Q: What does transition-state theory on r2SCAN+rVV10 give for the reaction O-H* + Ru(tmm)(CO)3 → O-Ru(CO)3(tmm·H)* (Ru(tmm)(CO)3 = tricarbonyl(trimethylenemethane)ruthenium) at a full inhibitor layer of ethanol (bound by EtOH + OH* → C2H5O* + H2O; 5.9 per nm²), less one molecule per cell, on a-HfO2 with a surface OH coverage of 6.7 per nm² (at a gas pressure of 10 Pa, in a 1.19 nm² simulation cell) (remark: not checked against measurements; from a constrained structure, not a true saddle; one patch of a glass that a learned potential made; with estimated vibrations)?
A: The log10 of the frequency factor for reaction of the adsorbed molecule in s⁻¹ at 250 °C is 11.9 and the log10 of the forward rate constant from the adsorbed state (s⁻¹) at 250 °C is -10.1.

Q: What does scalar-relativistic r2SCAN give for an isolated pair of neutral Ar and Sr atoms (lowest electronic state found, classical scattering by the repulsive part of the potential, Ar striking Sr at rest, by laboratory energy) (remark: not checked against measurements)?
A: The nuclear stopping cross-section Sn(E) at E = 146 eV is 282 eV Å², the nuclear stopping cross-section Sn(E) at E = 437 eV is 480 eV Å², the nuclear stopping cross-section Sn(E) at E = 1456 eV is 757 eV Å² and the nuclear stopping cross-section Sn(E) at E = 4368 eV is 1090 eV Å².

Task: estimate the r2SCAN+rVV10 result for Pca2₁ Hf0.5Zr0.5O2 with 3.12% Sr on cation sites, compensated by vacancies on 1.56% of O sites (zero stress, one Zr16Hf15SrO63 special quasirandom structure (SQS)) (remark: not checked against measurements).
Answer: lattice parameter a 5.262 Å, unit-cell dimension along the b axis 5.046 Å and lattice parameter c 5.087 Å

Q: What does transition-state theory on ωB97M-V//r2SCAN+rVV10 give for the reaction [C4H7O2]* + HfCl4 → Cl* + [C4H7O2]HfCl3 at a full inhibitor layer of butanoic acid (bound by nPrCOOH + OH* → C4H7O2* + H2O; 3.4 per nm²), less one molecule per cell, on a-SiO2 with a surface OH coverage of 4.1 per nm² (at a gas pressure of 10 Pa, in a 1.45 nm² simulation cell) (remark: not checked against measurements; a higher saddle may lie on the way; an unconfirmed saddle; one patch of a glass that a learned potential made; the separated products may be too high; the slab has a lower form; with estimated vibrations)?
A: The lg(r_net / s⁻¹) per site, competing pathways excluded, T = 150 °C is -11.4, the lg(r_net / s⁻¹) per site, competing pathways excluded, T = 250 °C is -6.0 and the lg(r_net / s⁻¹) per site, competing pathways excluded, T = 350 °C is -2.9.

Task: estimate the ωB97M-V//ωB97X-D3(BJ) result for the gas-phase dissociation nBuNH2 → CH3CH2CH2CH2NH + H (parent molecule: butylamine) (remark: not checked against measurements).
Answer: bond dissociation energy D_0 4.18 eV

Task: estimate the ωB97M-V/C-PCM//B3LYP-D4 with no outer waters and a literature proton hydration energy result for the loss of H⁺ and H2O from [ZnF(H2O)5]⁺ to give [ZnF(OH)(H2O)3] in water (remark: the same calculation in ωB97M-V/SMD missed its lab check).
Answer: pK_a at 25 °C 7.9

Q: What does r2SCAN give for substitutional Co on the Ga site in GaN (lowest-energy configuration for each charge state) (remark: not checked against measurements)?
A: The relaxation volume of the defect with charge 0 is -0.1 Å³, the rate of change of formation energy with (001) in-plane biaxial tensile strain at charge 0 is 0 meV/%, the minimum ∂E_form/∂ε over orientations, uniaxial tension along [100] with lateral relaxation, charge state 0 is -4 meV/% and the dE_f/dε for uniaxial stress ∥ [100] (ε > 0 in tension, q = 0, max. over orientations) is 8 meV/%.

Q: What does rev-vdW-DF2 give for the reaction CH3CCCCH3* + O* → CH3CCCCH2* + OH* on Mo(110) (remark: this method missed its lab check)?
A: The activation barrier from reactants adsorbed at infinite separation is 1.44 eV.

Q: What does optB88-vdW//r2SCAN+rVV10 give for HfCl4 adsorbed on a full inhibitor layer of trimethoxy(propyl)silane (bound by Si(nPr)(OMe)3 + H* → SiC5H13O2* + CH4O; 1.6 per nm²) on a-Ta2O5 with a surface OH coverage of 4.7 per nm² (surface cell area 1.27 nm²) (remark: not checked against measurements; one patch of a glass that a learned potential made; the slab has a lower form)?
A: The E_ads of the molecule (negative = bound) is -1.49 eV.

Task: estimate the LAK result for high-temperature LaIr2Si2 (r2SCAN-optimized geometry).
Answer: average Fermi velocity 4.87 ×10⁵ m/s

Task: estimate the r2SCAN result for Ga2O3 (C2/m, No. 12) (monoclinic β-gallia structure, b < c < a, β = 104°, isotropic in-plane tensile strain in (100), stress-free along the normal) (remark: past the first instability in r2SCAN).
Answer: d(Ga–O) of the most stretched bond at biaxial strain ε = 8% 2.302 Å, d(Ga–O) of the most stretched bond at biaxial strain ε = 8.6% 2.361 Å, d(Ga–O) of the most stretched bond at biaxial strain ε = 9% 2.400 Å, d(Ga–O) of the most stretched bond at biaxial strain ε = 9.2% 2.430 Å, d(Ga–O) of the most stretched bond at biaxial strain ε = 9.5% 2.469 Å and d(Ga–O) of the most stretched bond at biaxial strain ε = 10% 2.585 Å

Q: What does r2SCAN+rVV10 give for the reaction In(CH3)3(g) → In(CH3)2* + CH3* (dissociative adsorption; the two halves go to the two atoms of one dimer) at whichever two nearby dimer atoms give the lowest path (bare Si and bare Si) on adsorbate-free Si(001)-(2 × 1) (cell area 2.36 nm²) (remark: not checked against measurements)?
A: The adsorption energy prior to reaction (negative values indicate binding) is -0.72 eV, the ΔE_rxn (separated reactants → product) is -3.16 eV and the reaction energy (from the separated reactants to the product, at the best site found) is -3.32 eV.

Q: What does rev-vdW-DF2 give for the reaction 3 MoBr4(g) + SiCl4(g) + 8 H2(g) → Mo3Si(s) + 12 HBr(g) + 4 HCl(g) (remark: this method missed its lab check, putting depositions too far uphill)?
A: The electronic contribution to the reaction energy is 4.18 eV, the thermodynamic driving force as ΔG of reaction at 200 °C, each gas at 1 bar is 1.46 eV, the thermodynamic driving force as ΔG of reaction at 300 °C, each gas at 1 bar is 0.91 eV and the thermodynamic driving force as ΔG of reaction at 400 °C, each gas at 1 bar is 0.39 eV.

Q: What does ωB97M-V//ωB97X-D3(BJ) give for the gas-phase ion-pair dissociation e⁻ + SiFBrI2 → SiFI2⁺ + Br⁻ + e⁻ (remark: not checked against measurements)?
A: The minimum energy thermochemically required for the reaction at 0 K is 8.07 eV.

Q: What does transition-state theory on optB88-vdW//r2SCAN+rVV10 give for the reaction [C4H9O3P]H* + RuO4 → [C4H9O3P]RuO3(OH)* at a full inhibitor layer of butylphosphonic acid (bound by BuPO3H2 → PC4H10O3* + ½ H2; 5.4 per nm²), less one molecule per cell, on bare Cu(111) (1.48 nm² cell, gas at 10 Pa) (remark: not checked against measurements; from a constrained structure, not a true saddle; its electronic state is in doubt; the adsorbed precursor is ionized, so this holds only at about one per cell; the rate leaves out the wait in a deeper state, so may be far too fast; the reference layer relaxed to a lower form; the top may be a constrained point on the way into the layer; with estimated vibrations)?
A: The Arrhenius activation energy of the surface reaction starting from the adsorbed state at 250 °C is 0.80 eV and the log10 of the forward rate constant from the adsorbed state (s⁻¹) at 250 °C is 4.3.

Task: estimate the PBEsol result for Gd-doped wurtzite AlN with Gd on 33.3% of cation sites (film orientation (0001), biaxial strain -1%, one Al32Gd16N48 SQS, switching path: uniform, via layered hexagonal) (remark: not checked against measurements).
Answer: ferroelectric switching barrier 394.2 meV per formula unit and energy difference between the reversed and initial states at fixed dopant positions 3.1 meV per formula unit

Q: What does rev-vdW-DF2 give for the reaction Ta(NH3)Cl4* → TaCl4* + NH3* on N-terminated ε-TaN(10-11) (remark: this method missed its lab check)?
A: The reaction barrier measured from the adsorbed reactant is 1.04 eV.

Task: estimate the r2SCAN+rVV10 result for calcium- and silicon-codoped wurtzite AlN, with 8.33% and 8.33% of cation sites occupied, respectively ((0001) epitaxial film, +3% biaxial strain, alloy modeled by one Al40Ca4Si4N48 SQS, polarization reversal of 48 formula units along the lowest path found without constraints) (remark: not checked against measurements).
Answer: ferroelectric switching barrier 69.0 meV per formula unit

Q: What does HSE06 + one-dimensional multiphonon theory give for Re on a lattice site in Ge (net magnetization 1 μB (q = 0), 0 μB (q = -1)) (remark: from an extrapolated curve; other routes probably dominate; such values missed their lab check badly, and real capture can be far faster)?
A: The hole capture cross section by direct multiphonon emission at 300 K for the defect in charge state -1 is 3.5e-19 cm², the hole capture cross section by direct multiphonon emission at 150 K for the defect in charge state -1 is 4.8e-19 cm², the hole capture cross section by direct multiphonon emission at 450 K for the defect in charge state -1 is 2.7e-19 cm², the hole trapping coefficient at 300 K via direct multiphonon emission, trap charge state -1 prior to capture is 6.5e-12 cm³/s and the Ea of the hole-capture cross-section σp(T) around 300 K (initial charge state q = -1) is -0.01 eV.

Task: estimate the ωB97X-D3(BJ) result for gaseous GeMe3(OSiMe3) (name: trimethyl(trimethylsiloxy)germane).
Answer: ZPE correction 6.174 eV

Task: estimate the r2SCAN result for C on O's site next to N on O's site in HfZrO4 (Pc) (polar orthorhombic phase, Hf and Zr in alternate (001) planes, charge +1, on the O site with 2 Hf at 2.12 to 2.24 Å and 2 Zr at 2.15 to 2.26 Å and the O site with 2 Hf at 2.13 to 2.25 Å and 2 Zr at 2.13 to 2.26 Å, atom: N with 1 C at 1.32 Å, 2 Zr at 2.17 to 2.22 Å and 2 Hf at 2.39 to 2.71 Å, part of the defect).
Answer: N Bader charge q (ground state) -1.57 e

Task: estimate the ωB97M-V/SMD//B3LYP-D4 with no outer waters result for [In(NO3)3(H2O)3] in water (octahedral, singlet, ligand bound by 3 O; ligand, in any protonation state: nitrate).
Answer: lowest Wiberg bond order from In to the ligand's O 0.35, highest Wiberg bond order from In to the ligand's O 0.36, lowest In–OH2 Wiberg bond index 0.31 and largest In–water Wiberg bond order 0.33

Q: What does PBEsol give for As on Al's site in zinc-blende AlP (F-43m) (charge +2)?
A: The distance between As and its 4 nearest P neighbours is 2.36 Å and the radial force constant kr between As and each of its 4 nearest P neighbours is 5.8 eV/Å².

Q: What does transition-state theory on rev-vdW-DF2//r2SCAN+rVV10 give for bis(cyclopentadienyl)dimethylhafnium adsorbed on a full inhibitor layer of 3-hexyne (bound by hexyne → C6H9* + ½ H2; 3.4 per nm²) on bare W(110) (1.48 nm² cell, gas at 10 Pa) (remark: not checked against measurements; with estimated vibrations)?
A: The log₁₀ of the equilibrium fractional surface coverage of the undissociated molecule at 250 °C, reactions excluded is -9.8.

Q: What does ωB97X-D3(BJ) give for gaseous SiH2MeCl (name: chloro(methyl)silane)?
A: The angle H-Si-H is 110 degrees.

Task: estimate the HSE06 on r2SCAN+rVV10 geometries result for antipolar orthorhombic (Pbca) ZrO2 with Gd on 6.25% of the cation sites and compensating vacancies on 1.56% of the O sites (clamped to the polar phase's (001) plane at -3% biaxial strain, in its own lowest orientation, one quasi-random Zr30Gd2O63 cell) (remark: not checked against measurements; 4f levels left out).
Answer: highest occupied electronic level measured from that of the polar Pca2_1 film, with energies lined up at the anions -0.21 eV and CBO with respect to the polar Pca21 film, aligned at the anions -0.44 eV

Task: estimate the ωB97M-V//ωB97X-D3(BJ) result for the gas-phase dissociative ionization e⁻ + HfCl3(Me-amd) → HfCl3⁺ + Me-amd + 2 e⁻ (Me-amd: N,N'-dimethylacetamidinato) (remark: not checked against measurements).
Answer: minimum energy thermochemically required for the reaction at 0 K 12.98 eV

Task: estimate the RPBE on rescaled rev-vdW-DF2 geometries result for substitutional N at the Co site 3.0 Å below the Co/Si-terminated CoSi(100) surface (N moves off-site on relaxation) (remark: the same calculation in rev-vdW-DF2 missed its lab check on pure metals).
Answer: impurity segregation energy, E(this site) − E(same site type 4.3 Å deep) -0.40 eV

Q: What does r2SCAN-D4//ωB97X-D3(BJ) give for the gas-phase DEA reaction ZrHF3 + e⁻ → ZrHF2 + F⁻ (remark: not checked against measurements)?
A: The minimum energy thermochemically required for the reaction at 0 K is 3.55 eV.

Task: estimate the rev-vdW-DF2 result for NO adsorbate on NbSi2(10-12), Si-terminated (remark: the surface itself rearranges; some starts fell apart, so it may be short-lived).
Answer: shortest N–Si bond length between adsorbate and surface 1.82 Å, shortest N–Nb bond length between adsorbate and surface 2.09 Å, shortest O–Nb bond length between adsorbate and surface 2.17 Å and intramolecular N–O bond length of the adsorbed species 1.41 Å

Q: What does r2SCAN ΔSCF give for a Ga atom (neighbours O at 1.86, 1.86, 1.96, 2.01 and 2.02 Å; nearest metal Ga at 2.81 Å; 2.97 Å from the defect) at interstitial H (charge +1; as a hydroxyl; nearest metals Ga at 2.4 Å, Ga at 2.5 Å, In at 2.7 Å, Ga at 2.8 Å and Ga at 3.0 Å) in amorphous ternary oxide containing indium and gallium in a mole ratio of 1 to 5 (remark: not checked against measurements; a learned potential made the glass; without the cell's charged background, about 0.2 eV higher per unit of positive charge)?
A: The Ga 2p core-level binding energy shift relative to the Ga average in the defect-free film is -0.17 eV.

Task: estimate the r2SCAN result for an O atom (bonded to 1 In and 2 Ga at 1.84 to 2.20 Å) in amorphous 2:1:3 indium-gallium-zinc oxide (undefected host, quenched structure no. 1) (remark: such values missed their lab check; a learned potential made the glass).
Answer: electric quadrupole coupling constant C_Q of the O-17 nucleus 3.89 MHz and η (EFG) 0.85